DFT results

Within r2SCAN+rVV10 shifted to the HSE06 gap, trigonal Br₆CaLiY (P3̄1c) is found to have a n_o(589 nm) of 1.89 and an index of refraction for c-polarized light (589 nm) of 1.88.
Within r2SCAN+U shifted to the HSE06 gap, orthorhombic MnO₅Ta (Pnma) is found to have a refractive index along the a axis at 589 nm of 2.31, a real part of the refractive index for E ∥ b at 589 nm of 2.37 and an index of refraction for c-polarized light (589 nm) of 2.29.
Within r2SCAN shifted to the HSE06 gap, RhBO3 (R-3c) is found to have a n_o(589 nm) of 2.53 and an index of refraction for c-polarized light (589 nm) of 2.42.
Within r2SCAN+rVV10 shifted to the HSE06 gap, triclinic C₄H₁₀TeS₂Br₄ (P1) is found to have a n(589 nm) at 54° from the b axis of 2.33, a RI at 589 nm (vibration direction 23° from a) of 2.37 and a n(589 nm) at 39° from the b axis of 2.46.
Within r2SCAN+rVV10 shifted to the HSE06 gap, monoclinic Ce₂I₃N (C2/m) is found to have a n(589 nm) at 13° from the b axis of 2.04, a RI at 589 nm (vibration direction 18° from a) of 2.22 and a refractive index at 589 nm at 43° to the c axis of 2.36.
triclinic ErNaP₂S₆ (P1̄) was studied in r2SCAN shifted to the HSE06 gap, where its n(589 nm) at 49° from the b axis equals 2.28, its RI at 589 nm (vibration direction 40° from a) equals 2.38 and its refractive index at 589 nm at 37° to the c axis equals 2.52.
monoclinic CrS₆Tl₂Zr₂ (C2/m) was studied in r2SCAN shifted to the HSE06 gap, where its principal refractive index at 589 nm (axis close to the bc-plane normal) equals 2.25, its real part of the refractive index for E ∥ b at 589 nm equals 2.62 and its refractive index at 589 nm at 8° to the c axis equals 2.77.
C26H37ClO6SSi (P1) was studied in r2SCAN+rVV10 shifted to the HSE06 gap, where its n(589 nm) at 32° from the b axis equals 1.64, its refractive index at 589 nm at 32° to the c axis equals 1.70 and its RI at 589 nm (vibration direction 57° from a) equals 1.70.
Within r2SCAN shifted to the HSE06 gap, trigonal CdCuF₆Na (P3̄1c) is found to have a n_o(589 nm) of 1.62 and an index of refraction for c-polarized light (589 nm) of 1.57.
monoclinic Cm₄Po₃S₄ (C2/m) was studied in r2SCAN+rVV10 shifted to the HSE06 gap, where its RI at 589 nm (vibration direction 39° from a) equals 3.82, its real part of the refractive index for E ∥ b at 589 nm equals 3.21 and its refractive index at 589 nm at 51° to the c axis equals 3.36.
triclinic Br₆CsHOs (P1̄) was studied in r2SCAN+rVV10 shifted to the HSE06 gap, where its n(589 nm) at 36° from the b axis equals 2.11, its RI at 589 nm (vibration direction 26° from a) equals 2.35 and its refractive index at 589 nm at 10° to the c axis equals 2.76.
monoclinic ISSr (C2/m) was studied in r2SCAN+rVV10 shifted to the HSE06 gap, where its real part of the refractive index for E ∥ b at 589 nm equals 1.96, its RI at 589 nm (vibration direction 40° from a) equals 1.96 and its refractive index at 589 nm at 25° to the c axis equals 2.26.
orthorhombic Fe₂Mo₃O₈ (Cmc2₁) was studied in r2SCAN+U shifted to the HSE06 gap, where its refractive index along the a axis at 589 nm equals 3.12, its real part of the refractive index for E ∥ b at 589 nm equals 3.28 and its index of refraction for c-polarized light (589 nm) equals 2.64.
orthorhombic F₄LiTi (Cmmm) was studied in r2SCAN+U shifted to the HSE06 gap, where its refractive index along the a axis at 589 nm equals 1.58, its real part of the refractive index for E ∥ b at 589 nm equals 1.48 and its index of refraction for c-polarized light (589 nm) equals 1.53.
TlGdSeS (R3m) was studied in r2SCAN+rVV10 shifted to the HSE06 gap, where its n_o(589 nm) equals 2.88 and its index of refraction for c-polarized light (589 nm) equals 2.95.
C12H10Cl2N2S2 (Cc) was studied in r2SCAN+rVV10 shifted to the HSE06 gap, where its refractive index at 589 nm normal to the ab plane equals 1.84, its refractive index along the a axis at 589 nm equals 2.06 and its real part of the refractive index for E ∥ b at 589 nm equals 2.26.